Computed values

Within r2SCAN+rVV10 shifted to the HSE06 gap, Fr2ICl in #166 is found to have an absorption threshold for vertical transitions at α = 1 μm⁻¹ of 4.66 eV, a computed onset energy in excess of the band gap Eg of 0.05 eV, an absorption threshold for vertical transitions at α = 10 μm⁻¹ of 5.55 eV, a direct optical absorption coefficient α at λ = 589 nm of 0.00 per μm and an ideal solar cell efficiency η (thickness L = 0.5 μm, direct absorption) of 0.0 %. HgTl2SiF6 in #12 was studied in r2SCAN shifted to the HSE06 gap + spin-orbit coupling, where its long-wavelength index of refraction equals 1.91, its electronic contribution to the dielectric constant equals 3.65, its refractive index at 589 nm equals 2.00, its optical anisotropy Δn in the long-wavelength limit equals 0.159, its Δn at 589 nm equals 0.221 and its V-number equals 14. Zn4Ni2Ba3 in #12 was studied in r2SCAN meta-GGA, where its shear modulus μ equals 11.2 GPa, its elastic modulus (E) equals 30.5 GPa, its Poisson coefficient equals 0.36, its volumetric mass density equals 5.79 g/cm³, its hydrostatic bulk modulus equals 35.7 GPa and its universal anisotropy index (5G_V/GR + KV/KR − 6) equals 0.40. The 193Ir Mössbauer spectrum of LiMgIrCl6 in P-31c was studied in r2SCAN meta-GGA, where its Ir Mössbauer isomer shift with respect to iridium metal equals -2.07 mm/s.